1. intrinsic SF on (111) in a disordered face-centred cubic Cu₀.₇₅Pt₀.₂₅ alloy, local composition same as the bulk alloy (unsegregated): r2SCAN (remark: rough) fault-normal dilatation 0.02 Å
2. cubic AlNi (Pm3̄m), antiphase boundary on (110), shift vector 1/2[11̄1], laterally offset from the ideal fault structure: r2SCAN (remark: rough) excess volume per unit fault area, ΔV/A 0.09 Å
3. SiC (P63mc), I2 stacking fault on (0001): r2SCAN excess volume per unit fault area, ΔV/A -0.016 Å, −eΔφ across the fault, going toward the cation face (φ = electrostatic potential) -0.254 eV
4. cubic ZnS (F4̄3m), coherent twin boundary on (111), rotational twin, free-hole concentration 10×10²⁰ cm⁻³: r2SCAN excess volume per unit fault area, ΔV/A 0.012 Å
5. cubic ZnSe (F4̄3m), antiphase boundary on (110), translated parallel to the fault from the ideal position, compressed 3% perpendicular to it at constant stress, mechanical work included: r2SCAN excess volume per unit fault area, ΔV/A 0.13 Å
6. cubic GaNi₃ (Pm3̄m), superlattice intrinsic stacking fault on (111), R = 1/3[1̄1̄2]: r2SCAN (remark: rough) excess volume per unit fault area, ΔV/A -0.04 Å
7. cubic GaSb (F4̄3m), shifted antiphase boundary on (110), laterally displaced from the ideal structure: r2SCAN excess volume per unit fault area, ΔV/A 0.39 Å
8. cubic Al (Fm3̄m), midpoint of the slip by 1/6[11-2] on (111), in a short simulation cell: r2SCAN (remark: rough) excess volume per unit fault area, ΔV/A 0.12 Å
9. hexagonal GaN (P6₃mc), I1 stacking fault on (0001), hole concentration 2×10²⁰ cm⁻³: r2SCAN excess volume per unit fault area, ΔV/A 0.006 Å
10. cubic AlIr (Pm3̄m), antiphase boundary on (110), shift vector 1/2[11̄1], laterally offset from the ideal fault structure: r2SCAN (remark: rough) excess volume per unit fault area, ΔV/A 0.19 Å
11. InN (P63mc), inversion domain boundary of the type IDB* on (11-20): r2SCAN excess volume per unit fault area, ΔV/A 0.071 Å
12. AlN (P63mc), I2 stacking fault on (0001), under 2% compressive biaxial strain in the plane: r2SCAN excess volume per unit fault area, ΔV/A 0.049 Å, −eΔφ across the fault, going toward the cation face (φ = electrostatic potential) -0.459 eV
13. cubic InAs (F4̄3m), coherent twin boundary on (111), rotational twin, free-electron concentration 10×10²⁰ cm⁻³: r2SCAN excess volume per unit fault area, ΔV/A 0.005 Å
14. hexagonal ZnO (P6₃mc), I2 stacking fault on (0001), 3% compressive strain normal to the plane, including the work done against the constant normal stress: r2SCAN excess volume per unit fault area, ΔV/A 0.035 Å, −eΔφ across the fault, going toward the cation face (φ = electrostatic potential) -0.236 eV
15. half-slipped configuration for 1/6[112̄] slip on (111) in a random fcc Cu₀.₉₁₇Al₀.₀₈₃ alloy, local composition same as the bulk alloy (unsegregated): r2SCAN (remark: rough) fault-normal dilatation 0.05 Å
16. hexagonal Si (P6₃/mmc), I3 (T2) stacking fault on (0001): r2SCAN excess volume per unit fault area, ΔV/A -0.054 Å
17. Os (P63/mmc), coherent twin boundary on (10-11): r2SCAN (remark: rough) excess volume per unit fault area, ΔV/A 0.06 Å
18. intrinsic SF on (111) in a disordered face-centred cubic Al₀.₉₁₇Zn₀.₀₈₃ alloy, local composition same as the bulk alloy (unsegregated): r2SCAN (remark: rough) fault-normal dilatation 0.06 Å
19. BAs (F-43m), intrinsic stacking fault on (111), under 3% tensile strain along the plane's normal, counting the work against that constant stress: r2SCAN excess volume per unit fault area, ΔV/A 0.034 Å, −eΔφ across the fault, going toward the cation face (φ = electrostatic potential) -0.037 eV
20. cubic Ag (Fm3̄m), intrinsic stacking fault on (111), stretched by 3% perpendicular to the plane, with the work term for that constant stress included: r2SCAN (remark: rough) excess volume per unit fault area, ΔV/A 0.01 Å
21. cubic ZnTe (F4̄3m), antiphase boundary on (110), laterally displaced from the ideal structure: r2SCAN excess volume per unit fault area, ΔV/A 0.132 Å
22. cubic BeTe (F4̄3m), inclusion of four hexagonally stacked layers on (111), for the two interfaces together: r2SCAN excess volume per unit fault area, ΔV/A 0.086 Å, −eΔφ across the fault, going toward the cation face (φ = electrostatic potential) -0.087 eV
23. the intrinsic stacking fault on (111) in a random fcc Au0.5Pd0.5 alloy, without segregation: r2SCAN (remark: rough) fault-normal dilatation 0.05 Å
24. cubic Pd (Fm3̄m), intrinsic stacking fault on (111), stretched by 3% perpendicular to the plane, with the work term for that constant stress included: r2SCAN (remark: rough) excess volume per unit fault area, ΔV/A 0.05 Å